Simulation summary

formula	case	method	remark	closest-approach distance at 10 eV [Å]	closest-approach distance at 30 eV [Å]	closest-approach distance at 100 eV [Å]	closest-approach distance at 300 eV [Å]	closest-approach distance at 1000 eV [Å]	closest-approach distance at 3000 eV [Å]
an isolated pair of neutral K and Cr atoms	lowest electronic state found, head-on collision, by centre-of-mass energy	scalar-relativistic MP2	not checked against measurements	1.534	1.229	0.928	0.703	0.4836	0.3231